Computed values

Compound; Case; Method; Remark; XPS chemical shift of Xe 3d5/2 vs. Xe bonded to 2 F in XeF2(g) [eV]
bare GaN(10-10); Xe atom (bonded to 2 F) of intact adsorbed XeF2, coverage 1.01 per nm²; HSE06 ΔSCF on r2SCAN+rVV10 geometries; "not checked against measurements; at best metastable, as a reacted form is lower; less sure, as electrons probably drifted into a level that the hole pulls down"; -3.63
bare (001) surface of monoclinic HfO2; Xe atom (bonded to 2 F) of intact adsorbed XeF2, adsorption density 0.95 nm⁻²; PBEsol ΔSCF on r2SCAN+rVV10 geometries; "not checked against measurements; the surface is metastable, as it has a lower form; at best metastable, as a reacted form is lower; less sure, as electrons probably drifted into a level that the hole pulls down"; -1.78